Simulation summary

1. SiH2/α-cristobalite SiO2(101), single-silanol density 4.9 nm⁻², 0.61 intact molecules per nm²: HSE06-D3//r2SCAN+rVV10 (remark: the same calculation in r2SCAN+rVV10 missed its lab check; at best metastable, as a reacted form is lower in r2SCAN+rVV10) binding energy to the surface (negative if bound) -1.31 eV
2. A-La2O3, interstitial Pd atom: G₀W₀@r2SCAN + r2SCAN relaxation energies (remark: a lower state may be missing; less sure for a partly filled d or f shell; r2SCAN misplaces the host's 4f levels; a charge may not be stable; the host's gap may be too narrow; not converged with the cell's size; not checked against measurements) (3+/2+) triple donor level above the valence band 0.95 eV
3. one Kr atom on free-standing monolayer h-BN with a six-atom hole (one ring) whose 6 rim atoms each carry one H: HSE06-D3(BJ) on r2SCAN+rVV10 geometries (remark: r2SCAN+rVV10 missed its lab check on the few such cases measured) adsorption energy E_ads in the physisorbed state (negative when bound) -0.136 eV
4. the reaction Ru(EtCp)2* → Ru(EtCp)* + (EtCp)* on Ru(10-11): optB88-vdW//rev-vdW-DF2 (remark: this method puts whole depositions too far uphill) reaction energy for separately adsorbed reactants and products -2.94 eV
5. wurtzite GaN with Mg on 25% of the cation sites and Ta on 12.5% of the cation sites, stress-free, one quasi-random Ga30Mg12Ta6N48 cell: DFT-LDA (remark: not checked against measurements) a lattice parameter 3.235 Å, unit-cell dimension along the c axis 5.178 Å
6. H-transfer step from adsorbed SiH3 to the Ni(111) surface, SiH3* → SiH2* + H*: harmonic transition-state theory on r2SCAN+rVV10//rev-vdW-DF2 (remark: the same calculation in rev-vdW-DF2 missed its lab check on barriers) base-10 logarithm of the per-site reverse rate constant in s⁻¹ at 300 °C and unit coverages 11.1
7. Cl loss from GaF2Cl⁺ to give GaF2⁺ in the gas phase: ωB97M-V//ωB97X-D3(BJ) (remark: not checked against measurements) E_diss at 0 K 1.15 eV
8. (Ga, Sb) co-doped anatase TiO2 (2 Ga_Ti + 2 Sb_Ti in 8 f.u.), energetically most favorable arrangement found, stress-free cell (P2), referred to ideal anatase axes with a ≤ b, mechanically clamped single-domain response at 0 K: DFT-LDA (remark: the same calculation in r2SCAN+rVV10 missed its lab check) ΔD/(ε_0 ΔE) along b between E = ±1 MV/cm 19.9, induced dielectric polarization P_ind (E ∥ b, 1 MV/cm) 1.67 μC/cm², energy storage density at 1 MV/cm along b 0.84 J/cm³
9. the hcp Ru(0001) / 3 atomic planes of Ta-terminated rock-salt TaN(111) / fcc Rh(111) junction, listed from the bottom up, matched at 4:3:4 surface cells, strained by up to 0.3%, each crystal's close-packed rows turned from the last one's by 30° then 30°: r2SCAN + Landauer transport (remark: this method missed its lab check on sharp joins of pure metals; an idealized interface; it has moments that may be an artifact) RA 0.994 fΩ m², mean electron reflection probability for incidence from the lower Ru 60.7 %, mean probability of electron backscattering into the upper Rh for incidence from that side 70.0 %, Landauer conductance divided by cross-sectional area 0.6571 ×10¹⁵ S/m²
10. gaseous SnMeBr, name: bromo(methyl)tin: binary-encounter-Bethe (BEB) theory on Hartree-Fock orbitals with an ωB97M-V threshold (remark: not checked against measurements) σ_ion (total, electron impact, 70 eV) 11.4 Å², σ_ion (total, electron impact, 100 eV) 10.6 Å², σ_ion (total, electron impact, 200 eV) 7.80 Å², σ_ion (total, electron impact, 500 eV) 4.32 Å², σ_ion (total, electron impact, 1000 eV) 2.56 Å²
11. 4H-SiC, Ni substitutional on Si, 4H polytype, charge 0, spin 1, on the hexagonal site of Si, about Cs symmetry, nucleus: Ni with 4 C at 1.95 to 1.97 Å, part of the defect and with the most spin: DD-PBE0 on HSE06 geometries (remark: not checked against measurements) nuclear quadrupole coupling constant e²qQ/h of ⁶¹Ni 34.0 MHz
12. slab model of the monoclinic ZrO2 (-101) surface (P21/c, free-standing, 8 cation layers), double-sided H2O adsorption, 4 per side per 35 Å² cell: r2SCAN+rVV10 (remark: not checked against measurements) diagonal component of the surface stress tensor along the 5.23 Å cell edge (tension positive) 0.71 N/m, τ_⊥ (surface stress normal to the 5.23 Å cell edge, tension positive) 1.54 N/m, abs. shear surface stress (along the 5.23 Å cell axis) 0.00 N/m